r2SCAN gives potassium triselenide (K2Se3) [No. 36] a highest hole effective mass in any crystal direction of 8.68 m0, a separation ΔE between the top valence band and the next lower band at the hole band edge of 0.25 eV, a smallest vertical gap to the next band up among states near the conduction band edge of 1.06 eV, a minimum energy spacing between the highest and second-highest valence bands near the band edge of 0.10 eV, an energy separation between the CBM and the opposite-spin conduction band edge of 0.00 eV and a splitting between the spin-up and spin-down valence band maxima of 0.00 eV.
r²SCAN+rVV10 gives ordered InSe0.5S0.5 [No. 160] a highest hole effective mass in any crystal direction of 1.95 m0, a separation ΔE between the top valence band and the next lower band at the hole band edge of 0.99 eV, a smallest vertical gap to the next band up among states near the conduction band edge of 1.80 eV, a minimum energy spacing between the highest and second-highest valence bands near the band edge of 0.90 eV and an average in-plane m_e* of 0.18 m0.
r²SCAN+rVV10 gives Hg3Se2Cl2 [I213] a highest hole effective mass in any crystal direction of 2.02 m0, a separation ΔE between the top valence band and the next lower band at the hole band edge of 0.09 eV, a smallest vertical gap to the next band up among states near the conduction band edge of 0.59 eV and a minimum energy spacing between the highest and second-highest valence bands near the band edge of 0.00 eV.
r2SCAN gives Ba2ThMn2As4 [No. 166] a highest hole effective mass in any crystal direction of 17.45 m0, a separation ΔE between the top valence band and the next lower band at the hole band edge of 0.00 eV, a smallest vertical gap to the next band up among states near the conduction band edge of 0.43 eV and a minimum energy spacing between the highest and second-highest valence bands near the band edge of 0.00 eV.
r²SCAN+rVV10 gives SrMg5SbAs3 [No. 156] (remark: or more) a highest hole effective mass in any crystal direction of 50 m0.
r2SCAN predicts that Ag2CaGeS4 [No. 23] has a highest hole effective mass in any crystal direction of 1.313 m0 and a separation ΔE between the top valence band and the next lower band at the hole band edge of 1.99 eV.
r2SCAN predicts that ordered Mg0.8Zn0.2O [No. 139] (remark: or more) has a highest hole effective mass in any crystal direction of 50 m0.
r²SCAN+rVV10 gives K2AgPBr6 [Fm-3m] a highest hole effective mass in any crystal direction of 0.32 m0, a separation ΔE between the top valence band and the next lower band at the hole band edge of 1.21 eV, a smallest vertical gap to the next band up among states near the conduction band edge of 2.49 eV, a minimum energy spacing between the highest and second-highest valence bands near the band edge of 1.11 eV, a largest effective mass of either carrier type along any direction of 0.32 m0 and a heavier of the conduction- and valence-band DOS masses of 0.89 m0.
r2SCAN predicts that GaGeS [No. 166] (remark: or more) has a highest hole effective mass in any crystal direction of 50 m0.
r²SCAN+rVV10 gives Pb4OSe3 [No. 59] a highest hole effective mass in any crystal direction of 1.76 m0, a separation ΔE between the top valence band and the next lower band at the hole band edge of 0.06 eV, a smallest vertical gap to the next band up among states near the conduction band edge of 0.00 eV, a minimum energy spacing between the highest and second-highest valence bands near the band edge of 0.00 eV and an average in-plane m_e* of 0.16 m0.
r²SCAN+rVV10 predicts that MgCuSn3P5 [No. 5] has a highest hole effective mass in any crystal direction of 5.45 m0, a separation ΔE between the top valence band and the next lower band at the hole band edge of 0.18 eV, a smallest vertical gap to the next band up among states near the conduction band edge of 0.37 eV, a minimum energy spacing between the highest and second-highest valence bands near the band edge of 0.10 eV, an energy separation between the CBM and the opposite-spin conduction band edge of 0.00 eV and a splitting between the spin-up and spin-down valence band maxima of 0.00 eV.
PBEsol gives CaGeN2 [No. 33] a highest hole effective mass in any crystal direction of 7.95 m0, a valence-band DOS effective mass of 7.44 m0, a separation ΔE between the top valence band and the next lower band at the hole band edge of 0.02 eV and a minimum energy spacing between the highest and second-highest valence bands near the band edge of 0.00 eV.
r²SCAN+rVV10 predicts that NbS2Cl2 [No. 12] has a highest hole effective mass in any crystal direction of 11.18 m0, a separation ΔE between the top valence band and the next lower band at the hole band edge of 1.14 eV, a smallest vertical gap to the next band up among states near the conduction band edge of 0.44 eV, a minimum energy spacing between the highest and second-highest valence bands near the band edge of 0.89 eV and an average in-plane m_h* of 3.92 m0.
r2SCAN gives SrCuScSe3 [Cmcm] a highest hole effective mass in any crystal direction of 1.75 m0, a separation ΔE between the top valence band and the next lower band at the hole band edge of 0.10 eV, a smallest vertical gap to the next band up among states near the conduction band edge of 0.16 eV, a minimum energy spacing between the highest and second-highest valence bands near the band edge of 0.04 eV, an energy separation between the CBM and the opposite-spin conduction band edge of 0.00 eV and a splitting between the spin-up and spin-down valence band maxima of 0.00 eV.
r2SCAN predicts that Na2BaSnS4 [No. 121] has a highest hole effective mass in any crystal direction of 1.42 m0, a valence-band DOS effective mass of 2.08 m0, a separation ΔE between the top valence band and the next lower band at the hole band edge of 0.22 eV, a minimum energy spacing between the highest and second-highest valence bands near the band edge of 0.15 eV, a ratio of the larger to the smaller of the average electron and hole effective masses of 2.73 and a larger of the average electron and hole effective masses of 1.35 m0.
r²SCAN+rVV10 predicts that Pb4Se3Cl2 [No. 164] has a highest hole effective mass in any crystal direction of 5.00 m0, a separation ΔE between the top valence band and the next lower band at the hole band edge of 0.68 eV, a smallest vertical gap to the next band up among states near the conduction band edge of 0.67 eV, a minimum energy spacing between the highest and second-highest valence bands near the band edge of 0.46 eV, an energy separation between the CBM and the opposite-spin conduction band edge of 0.00 eV and a splitting between the spin-up and spin-down valence band maxima of 0.00 eV.
r²SCAN+rVV10 predicts that RbHg2PBr2 [No. 115] (remark: or more) has a highest hole effective mass in any crystal direction of 50 m0.
r2SCAN predicts that spinel Y2CdS4 has a highest hole effective mass in any crystal direction of 1.09 m0, a separation ΔE between the top valence band and the next lower band at the hole band edge of 0.00 eV, a smallest vertical energy difference between the electron band and the next band near the CB edge of 1.10 eV, a minimum energy spacing between the highest and second-highest valence bands near the band edge of 0.00 eV, an energy separation between the CBM and the opposite-spin conduction band edge of 0.00 eV and a splitting between the spin-up and spin-down valence band maxima of 0.00 eV.
r2SCAN gives LiBiO2 [No. 31] a highest hole effective mass in any crystal direction of 28.66 m0, a separation ΔE between the top valence band and the next lower band at the hole band edge of 0.00 eV, a smallest vertical gap to the next band up among states near the conduction band edge of 0.00 eV and a minimum energy spacing between the highest and second-highest valence bands near the band edge of 0.00 eV.
r²SCAN+rVV10 gives Sr2PbSe3 [No. 139] a highest hole effective mass in any crystal direction of 38.71 m0, a separation ΔE between the top valence band and the next lower band at the hole band edge of 1.07 eV, a smallest vertical gap to the next band up among states near the conduction band edge of 0.95 eV, a minimum energy spacing between the highest and second-highest valence bands near the band edge of 1.00 eV, an energy separation between the CBM and the opposite-spin conduction band edge of 0.00 eV and a splitting between the spin-up and spin-down valence band maxima of 0.00 eV.
r2SCAN gives Zn4Sb2O9 [No. 165] a highest hole effective mass in any crystal direction of 3.46 m0, a separation ΔE between the top valence band and the next lower band at the hole band edge of 0.17 eV, a smallest vertical gap to the next band up among states near the conduction band edge of 1.27 eV, a minimum energy spacing between the highest and second-highest valence bands near the band edge of 0.00 eV, an energy separation between the CBM and the opposite-spin conduction band edge of 0.00 eV and a splitting between the spin-up and spin-down valence band maxima of 0.00 eV.
r2SCAN predicts that Cd2PtTe2Br4 [P-3m1] (remark: or more) has a highest hole effective mass in any crystal direction of 50 m0.
r²SCAN+rVV10 predicts that AgFeSe2 [No. 115] (remark: or more) has a highest hole effective mass in any crystal direction of 50 m0.
r²SCAN+rVV10 predicts that TlIn3I2Br2 [P21/m] has a highest hole effective mass in any crystal direction of 1.08 m0, a separation ΔE between the top valence band and the next lower band at the hole band edge of 0.25 eV, a smallest vertical gap to the next band up among states near the conduction band edge of 0.43 eV, a minimum energy spacing between the highest and second-highest valence bands near the band edge of 0.00 eV and a larger of the average electron and hole effective masses of 0.32 m0.
r²SCAN+rVV10 predicts that TlAlSe2 [No. 140] has a highest hole effective mass in any crystal direction of 3.76 m0, a separation ΔE between the top valence band and the next lower band at the hole band edge of 0.68 eV, a smallest vertical gap to the next band up among states near the conduction band edge of 2.80 eV, a minimum energy spacing between the highest and second-highest valence bands near the band edge of 0.45 eV and a larger of the average electron and hole effective masses of 0.57 m0.
r²SCAN+rVV10 gives bismuth sulfobromide (BiSBr) [No. 129] a highest hole effective mass in any crystal direction of 7.03 m0, a separation ΔE between the top valence band and the next lower band at the hole band edge of 0.19 eV, a smallest vertical gap to the next band up among states near the conduction band edge of 0.05 eV, a minimum energy spacing between the highest and second-highest valence bands near the band edge of 0.00 eV and a larger of the average electron and hole effective masses of 0.25 m0.
r²SCAN+rVV10 gives Cs2PdI4Br2 [No. 44] a highest hole effective mass in any crystal direction of 1.528 m0, a separation ΔE between the top valence band and the next lower band at the hole band edge of 0.10 eV, a largest effective mass of either carrier type along any direction of 1.53 m0 and a heavier of the conduction- and valence-band DOS masses of 1.65 m0.
r2SCAN predicts that Zn2AsPSe6 [P31m] has a highest hole effective mass in any crystal direction of 1.66 m0, a separation ΔE between the top valence band and the next lower band at the hole band edge of 0.63 eV, a smallest vertical gap to the next band up among states near the conduction band edge of 0.71 eV, a minimum energy spacing between the highest and second-highest valence bands near the band edge of 0.36 eV and a ⟨m_h*⟩ parallel to the layers (r²SCAN) of 0.44 m0.
r²SCAN+rVV10 predicts that SiAsH [No. 36] has a highest hole effective mass in any crystal direction of 2.23 m0, a valence-band DOS effective mass of 2.24 m0, a separation ΔE between the top valence band and the next lower band at the hole band edge of 0.19 eV and a minimum energy spacing between the highest and second-highest valence bands near the band edge of 0.16 eV.
r²SCAN+rVV10 gives BaAg2Se2 [No. 139] a highest hole effective mass in any crystal direction of 1.24 m0, a separation ΔE between the top valence band and the next lower band at the hole band edge of 0.72 eV, a smallest vertical gap to the next band up among states near the conduction band edge of 0.26 eV, a minimum energy spacing between the highest and second-highest valence bands near the band edge of 0.10 eV, an energy separation between the CBM and the opposite-spin conduction band edge of 0.00 eV and a splitting between the spin-up and spin-down valence band maxima of 0.00 eV.
r2SCAN gives Sr2BiSbO6 [R-3] a highest hole effective mass in any crystal direction of 1.20 m0, a separation ΔE between the top valence band and the next lower band at the hole band edge of 1.22 eV, a smallest vertical gap to the next band up among states near the conduction band edge of 1.56 eV and a minimum energy spacing between the highest and second-highest valence bands near the band edge of 1.16 eV.
r2SCAN gives Zn4AlPS4 [No. 82] a highest hole effective mass in any crystal direction of 1.19 m0, a separation ΔE between the top valence band and the next lower band at the hole band edge of 0.00 eV, a smallest vertical energy difference between the electron band and the next band near the CB edge of 2.06 eV and a minimum energy spacing between the highest and second-highest valence bands near the band edge of 0.00 eV.